First-principles data

| Formula | Symmetry | Case | Functional | Remark | Result |
|---|---|---|---|---|---|
| low-density amorphous InGaZnO4 (4.75 g/cm³) | - | Zn atom (bonded to 4 O; 2.90 Å from the defect) at interstitial H (charge +1; as a hydroxyl; nearest metals Zn at 2.4 Å, In at 2.5 Å, Zn at 2.8 Å, Zn at 2.9 Å and Ga at 3.2 Å) | LAK on r2SCAN geometries | such values missed their lab check; a learned potential made the glass; includes a lasting rearrangement of the glass | ⁶⁷Zn quadrupole coupling constant (C_Q) -19.9 MHz |
| formation of Cl* and H* from HCl* on Si-terminated tetragonal MoSi2(112) precovered with 9.7 × 10¹⁴ F atoms/cm² | - | cell cross-section 1.24 nm^2 | optB88-vdW//rev-vdW-DF2 | the same calculation in rev-vdW-DF2 missed its lab check on clean surfaces' barriers; the surface itself rearranges; may include a further rebuilding of the surface | activation energy from the adsorbed reactant 0.64 eV; transition-state energy relative to that on the clean surface, both referenced to the gas phase 0.33 eV |
| molybdenum | Im-3m | Fe substituting for Mo at the unstable stacking fault for 1/2[11-1] slip on (112) | r²SCAN | - | Bader charge on Fe at the site closest to the fault plane -0.11 e; shortest interatomic distance from Fe at the site adjacent to the fault plane (closest site) 2.629 angstrom; Bader charge of Fe far from the fault 0.00 e; dNN(Fe) far from the fault 2.722 angstrom; defect relaxation volume away from the fault, in the bulk-like region -2.8 Å3 |
| short-circuited Pt(001)/PbTiO3(001)/Pt(001) capacitor with a tetragonal P4mm film | - | 17 cation planes thick, ending in PbO, at -2% biaxial strain, fcc Pt strained to fit the film, abrupt single-domain model, planes counted from the interface that the polarization points away from | r2SCAN+rVV10 | not checked against measurements | plane-resolved DOS at E = EF in cation plane no. 7 6.2e-06 per eV per cation; plane-resolved DOS at E = EF in cation plane no. 8 9.7e-07 per eV per cation; plane-resolved DOS at E = EF in cation plane no. 9 7.1e-07 per eV per cation; plane-resolved DOS at E = EF in cation plane no. 10 4.4e-07 per eV per cation; plane-resolved DOS at E = EF in cation plane no. 11 4.4e-06 per eV per cation; plane-resolved DOS at E = EF in cation plane no. 12 1e-05 per eV per cation |
| (111) facet of BaF2 | - | reaction Ba(acac)2* → Ba vacancy + Ba(acac)2(g) at a top Ba atom (originally bonded to 7 F), 1.48 nm^2 surface supercell | r2SCAN+rVV10 | not checked against measurements | energy to desorb the etch product 5.14 eV |
| amorphous HfO2 surface bearing 6.7 OH groups per nm² | - | reaction [C5H9O2]* + Hf(NMe2)4 → NMe2* + [C5H9O2]Hf(NMe2)3* (Hf(NMe2)4 = tetrakis(dimethylamido)hafnium) at a full inhibitor layer of pivalic acid (bound by tBuCOOH + OH* → C5H9O2* + H2O; 3.3 per nm²), less one molecule per cell,, surface cell area 1.19 nm², p = 10 Pa | transition-state theory on optB88-vdW//r2SCAN+rVV10 | not checked against measurements; from a constrained structure, not a true saddle; in the adsorbed product the ligand only bridges to the surface; one patch of a glass that a learned potential made; the product can fall back, so it assumes a further step that takes 1 s; with estimated vibrations | base-10 logarithm of the per-site net rate in s⁻¹ at 150 °C, assuming no competing reactions -14.0; base-10 logarithm of the per-site net rate in s⁻¹ at 250 °C, assuming no competing reactions -15.1; base-10 logarithm of the per-site net rate in s⁻¹ at 350 °C, assuming no competing reactions -16.0 |
| (101)-oriented SiO2 in the alpha-cristobalite phase with 4.9 surface F atoms per nm² | - | etch step (*O)2SiF2 + HF(g) + HF(g) → (*O)SiF3 + *OH + HF(g) (HF breaking the Si-O back bond, with a second HF as the proton's relay; once the site has reacted with 1 HF), supercell cross-section 1.63 nm² | HSE06-D3(BJ)//r2SCAN+rVV10 with a ωB97M-V cluster correction | not checked against measurements | energy change on co-adsorbing the two unreacted molecules (negative means bound) -0.55 eV; E_rxn (non-interacting products minus non-interacting reactants) -0.16 eV; energy of the adsorbed products relative to the separated reactants -0.40 eV |
| Cl atom elimination from PdOCl upon gas-phase electron capture to leave the PdO⁻ anion | - | - | ωB97M-V//ωB97X-D3(BJ) | not checked against measurements | thermochemical threshold at 0 K 1.45 eV |
| β-silicon nitride | P63/m | B at the Si position, in the q = -1 charge state | HSE06 | - | on-site force constant of B along the softest direction 20.0 eV/Å²; middle eigenvalue of the on-site force-constant matrix of B 21.5 eV/Å²; on-site force constant of B along the stiffest direction 22.3 eV/Å² |
| an isolated pair of neutral B and Mn atoms | - | lowest electronic state found, spin-unrestricted | scalar-relativistic CCSD(T) | unlike r2SCAN's | 2M_S at R = 0.6 Å 0.00 |
| Ru(0001) with 8.9 O per nm² on its terrace | - | etch step *RuO + *O → RuO2(g) (the Ru is an adatom, and takes O from the terrace), 1.01 nm² cell | r2SCAN+rVV10 | not checked against measurements; a structure isn't fully relaxed; its electronic state is in doubt; the open-shell product is less sure | overall reaction energy to the desorbed products 3.98 eV; desorption energy (E_des) of the gas-phase product 4.27 eV; E_des of the product from its lowest-energy adsorbed state found 4.50 eV |
| rock-salt AlN co-doped with 8.33 at.% Ca and 8.33 at.% Ge (cation basis) | - | zero pressure, one Al40Ca4Ge4N48 SQS | r2SCAN+rVV10 | this method missed its lab check | energy relative to the wurtzite-type (B4) structure 350.7 meV per formula unit |
| reaction cyclo[CH2CH2CH2CH2CH]* → cyclo[CH2CH2CH2CHCH]* + H* on Si-terminated ZrSi2(021) (axes c < a < b) | - | - | r2SCAN+rVV10//rev-vdW-DF2 | not checked against measurements | reaction energy with each species adsorbed separately 0.00 eV |
| the reaction Al(N(CH3)2)2F* → Al(N(CH3)2)2* + F* on Al/Rh-terminated RhAl(110) | - | - | r2SCAN+rVV10//rev-vdW-DF2 | the same calculation in rev-vdW-DF2 missed its lab check | activation energy from the adsorbed reactant 0.97 eV; transition-state energy relative to the gas-phase reactant -1.99 eV |
| gas-phase dissociative ionization e⁻ + Ga(O)Me → GaO⁺ + CH3 + 2 e⁻ | - | - | r2SCAN-D4//ωB97X-D3(BJ) | not checked against measurements | thermochemical threshold at 0 K 12.69 eV |
| adsorbate-free Co (0001) facet | - | surface Co atom (bonded to H and 9 Co; level with the adsorbate-free surface's top heavy atom; one of 4 alike) beside reacted H2S (split into S (on Co) and 2 × H (on Co)), adsorption density 1.19 nm⁻² | RPBE ΔSCF on r2SCAN+rVV10 geometries | other products may be lower; about the mean of a spin-split line | Co 2p3/2 BE shift from the substrate signal -0.13 eV |
| diamond cubic Si | Fd-3m | interstitial vanadium (V, which isn't a vacancy), charge +1, spin 2, about D2d symmetry, nucleus: Si with 4 Si at 2.35 to 2.36 Å, 6.1 Å from the atom with the most spin, mean of 8 alike | r2SCAN on HSE06 geometries | the ground state is unsure; the isotropic part lacks core polarization | Fermi-contact hyperfine coupling a for silicon-29 -1.99 MHz; anisotropic ²⁹Si hyperfine constant b (A∥ = a + 2b) -0.22 MHz |
| 3C-silicon carbide | - | F at the C position, most stable geometry for each charge state | DD-r2SCAN | not checked against measurements | lowest of the three principal elastic dipole components, charge +2, Fermi level pinned to the VBM (positive = lattice dilation) 7.3 eV; intermediate principal value of the elastic dipole tensor (positive = expansive) for charge state +2, Fermi level at the VBM 7.3 eV; largest principal value of the elastic dipole tensor in charge state +2 with the Fermi level at the VBM (positive for lattice expansion) 7.6 eV |
| loss of one H atom from adsorbed CH2C(O)O to the Ir(211) surface, leaving CHC(O)O* and H* | - | - | optB88-vdW//rev-vdW-DF2 | not checked against measurements | reaction energy with each species adsorbed separately -0.01 eV |
| O2 adsorbed on TiN(111), with a full layer of NH in the places of the next N | - | coverage 1.08 per nm², intact | r2SCAN+rVV10 | an idealized termination; a bond of the surface opens | Bader net charge on the adsorbed molecule or its fragments -1.15 e; ΔΦ_ads 1.71 eV; adsorbate magnetic moment, Hirshfeld spin analysis, magnitude 0.00 Bohr magnetons |
| F atom loss from gaseous CFI to form CI | - | - | CCSD(T)//ωB97X-D3(BJ) | not checked against measurements | BDE(0 K) 4.87 eV |
| 2H-tungsten diselenide | - | O at the Se position, 2H polytype, at the measured lattice, charge 0, C3v symmetry, local vibrational mode: the 3rd highest of 3, mostly of atoms other than the defect's O, in a phonon gap | r²SCAN | - | fraction of the mode's kinetic energy on a W atom 2.07 Å from the defect's O atom (largest fraction among 3 such atoms) 0.22; fraction of the mode's kinetic energy on a W atom 2.07 Å from the defect's O atom (2nd largest fraction among 3 such atoms) 0.21; 3rd largest fractional contribution to the mode kinetic energy among the 3 W neighbors 2.07 Å away from the O of the defect 0.19; kinetic energy fraction of the mode localized on a Se atom near the defect 0.06 |
| single Mo atom on unsupported monolayer hexagonal BN with a one-ring, six-atom pore | - | initial adsorption site, periodic layer of 66 atoms per supercell | HSE06+rVV10 on r2SCAN+rVV10 geometries | - | energy of the highest occupied state referenced to the atom-side vacuum level -5.63 eV; absolute LUMO level on the vacuum scale, atom side -3.62 eV |
| an O vacancy with added 2 F near the interface of amorphous SiO2 on amorphous InGaZnO4 (model 2) | - | 1.7 Å into the amorphous SiO2 from interface 1 | HISS | one site in one model; shallow levels aren't counted | lowest-formation-energy charge state across the whole amorphous InGaZnO4 band gap 0.00 e |
| undercoordinated In with one dangling bond, two bonds to As and one to O near the interface of HfO2-capped, In-terminated InAs(001) | - | 0.3 Å into the InAs from interface 1, the upper cation-terminated (001) face of InAs against HfO2, total charge 0, reaction: In-H → bare In + H in a nearby bond | HSE06 + transition-state theory with a kT/h prefactor | one path at one site in one model; the bonds that change differ from those named; not checked against measurements | decadic logarithm of the forward rate constant in 1/s, corrected for zero-point energy, at 125 °C -5.0; decadic logarithm of the forward rate constant in 1/s, corrected for zero-point energy, at 400 °C 2.6; log10 of the ZPE-corrected reverse rate constant in s⁻¹ at 125 °C 10.1; log10 of the ZPE-corrected reverse rate constant in s⁻¹ at 400 °C 11.5 |
| abstraction SiHCl3(g) + SiCl3(g) → SiHCl2(g) + SiCl4(g) | - | - | ωB97X-D3(BJ) | - | molar activation entropy from infinitely separated reactants along the doublet reaction path at 1 bar and 298 K -140.9 J/(mol K); zero-point energy correction to the activation enthalpy from separated reactants (doublet pathway) -2.5 kJ mol⁻¹ |
| diamond-cubic Ge | Fd-3m | C on Ge's site next to interstitial H, in its lowest form at each charge | DD-r2SCAN | - | lowest eigenvalue of the elastic dipole tensor in charge state 0 (positive for lattice expansion) -9.7 eV; median of the three elastic dipole tensor eigenvalues for the defect with charge 0 (positive when the crystal tends to expand) -9.7 eV; largest principal value of the elastic dipole tensor in charge state 0 (positive for lattice expansion) 5.6 eV |
| gas-phase reaction SiH2(NEt2)2 + H2O → SiH(NEt2)2(OH) + H2 | - | - | ωB97M(2)//PBE0-D3(BJ) | not checked against measurements; the barrier from the reactants' complex may be much higher | Δ‡H (one step, 298 K, from separated reactants) 120.1 kJ mol⁻¹ |
| gaseous SnMe2(iPr) | - | name: isopropyldimethyltin | binary-encounter-Bethe (BEB) theory on Hartree-Fock orbitals with an ωB97M-V threshold | not checked against measurements | σ_max (total electron-impact ionization) 18.5 Å²; incident electron energy at maximum ionization cross section 68 eV |
| the gas-phase dissociative ionization e⁻ + GeH3Br → GeH3⁺ + Br + 2 e⁻ | - | - | B2GP-PLYP-D3(BJ)//ωB97X-D3(BJ) | not checked against measurements | thermochemical threshold at 0 K 11.40 eV |
| the aqueous cleavage of the Ge-H bond of Ge(OH)3-H by water | - | 3 further explicit waters, in pure water, associative path | B3LYP-D4/C-PCM | this method missed its lab check; ωB97M-V's barriers for Ge and SiGe are far above those from measured etch rates | rise in G at 25 °C evaluated between the same two points as the ωB97M-V barrier 147.2 kJ mol⁻¹ |
| bare (110) face of tungsten | - | reaction Ru(EtCp)2 → Ru(EtCp)* + EtCp* (Ru(EtCp)2 = bis(ethylcyclopentadienyl)ruthenium) at a full inhibitor layer of acetic acid (bound by AcOH → C2H3O2* + ½ H2; 7.4 per nm²), less one molecule per cell,, surface cell area 1.48 nm², p = 10 Pa | transition-state theory on rev-vdW-DF2//r2SCAN+rVV10 | not checked against measurements; from a constrained structure, not a true saddle; the final products' energy is unknown; the inhibitors move aside, over an unknown barrier; with estimated vibrations | base-10 logarithm of the per-site net rate in s⁻¹ at 150 °C, assuming no competing reactions -110.8; base-10 logarithm of the per-site net rate in s⁻¹ at 250 °C, assuming no competing reactions -90.0; base-10 logarithm of the per-site net rate in s⁻¹ at 350 °C, assuming no competing reactions -75.8 |